DFT results

GGA-PBE predicts that GaBNP in P3m1 (at 10 GPa) has a cell volume per atom of 11.4 Å^3/atom.

revPBE gives Mg2Zn in R32 a cell volume per atom of 19.8 Å^3/atom.